Calculated properties

When Si impurity in the Ge(001) surface at Cl chemical potential Δμ = −0.05 eV is calculated with r2SCAN, the potential for clearing is -0.842 eV, the distance in μ from phase coexistence is 0.76 eV and the E_segr is -0.343 eV.